NbCoRhIn (F4̄3m) was studied in r²SCAN, where its D(EF) equals 0.14 per eV per atom. Nb₂Ir₂In (P4/mbm) was studied in r²SCAN, where its D(EF) equals 0.51 per eV per atom. Fe₃CoPd₄ (C2/m) was studied in r²SCAN, where its D(EF) equals 0.43 per eV per atom. Rb₃CrNp₃Se₈ (R3̄m) was studied in r2SCAN+rVV10, where its D(EF) equals 0.18 per eV per atom. Within r²SCAN, Laves phase Ti₂Ni₃Si is found to have a D(EF) of 0.86 per eV per atom. Within r²SCAN, FeCu₄Au₅ (P4/mmm) is found to have a D(EF) of 0.36 per eV per atom. Within r²SCAN, Ag5In2Ga2 (C2/m) is found to have a D(EF) of 0.30 per eV per atom. Within r²SCAN, Ca₅Zn₄Al (P4/mmm) is found to have a D(EF) of 0.58 per eV per atom. Within r²SCAN, Au₂PdSn (I4̄m2) is found to have a D(EF) of 0.40 per eV per atom. BaSrTi₂OSe₂F₂ (I4mm) was studied in r²SCAN, where its D(EF) equals 0.19 per eV per atom. Within r²SCAN, Zr5Zn4Si4 (I4/m) is found to have a D(EF) of 0.32 per eV per atom. Ti₂NbP (Pnma) was studied in r²SCAN, where its D(EF) equals 0.58 per eV per atom.